Simulation summary

- spinel Sn₃N₄ (Fd3̄m, No. 227), carbon substituting for nitrogen: r2SCAN with HSE06 band edges unpaired electron number in the q = +3 state 0.00, unpaired electron number in the q = +1 state 2, unpaired electron number in the q = 0 state 1, unpaired electron number in the q = -1 state 0.00
- YIn₃S₆ (P2₁/m, No. 11), iron substituting for indium, site multiplicity 2, Wyckoff letter e, coordinates 0.98 0.25 0.7: r2SCAN with HSE06 band edges (remark: further charges may be stable) unpaired electron number in the q = 0 state 5
- Ba₂Bi₂O₇ (Imma, No. 74), missing barium atom, Wyckoff position 4c at (0.25, 0.25, 0.25): r2SCAN with HSE06 band edges unpaired electron number in the q = +2 state 2, unpaired electron number in the q = +1 state 1, unpaired electron number in the q = -2 state 0.00
- Bi₂Se₂S (Pnma, No. 62), nickel substituting for bismuth, Wyckoff position 4c at (0.01, 0.25, 0.17): r2SCAN+rVV10 with HSE06 band edges (remark: further charges may be stable) unpaired electron number in the q = +3 state 2, unpaired electron number in the q = -1 state 0.00, unpaired electron number in the q = -2 state 1
- TaON (C2/m, No. 12), cobalt substituting for tantalum, 4i position, fractional coordinates 0.19, 0, 0.8: r2SCAN with HSE06 band edges unpaired electron number in the q = -4 state 2
- BaSnS₃ (Pnma, No. 62), tin-on-sulfur antisite defect, Wyckoff position 4c at (0.47, 0.25, 0.1): r2SCAN+rVV10 with HSE06 band edges unpaired electron number in the q = +4 state 0.00, unpaired electron number in the q = +2 state 0.00, unpaired electron number in the q = +1 state 1, unpaired electron number in the q = 0 state 0.00, unpaired electron number in the q = -1 state 1, unpaired electron number in the q = -2 state 0.00
- CaZrV₂O₈ (I4̄m2, No. 119), missing zirconium atom: r2SCAN with HSE06 band edges (remark: further charges may be stable) unpaired electron number in the q = +2 state 0.00, unpaired electron number in the q = +1 state 1, unpaired electron number in the q = 0 state 0.00, unpaired electron number in the q = -1 state 1, unpaired electron number in the q = -3 state 1, unpaired electron number in the q = -4 state 0.00
- Mg₄TeSe₂S (P4̄m2, No. 115), lithium substituting for magnesium, at (x, y, z) = (0, 0.5, 0.15), Wyckoff 2g: r2SCAN+rVV10 with HSE06 band edges (remark: further charges may be stable) unpaired electron number in the q = 0 state 1, unpaired electron number in the q = -1 state 0.00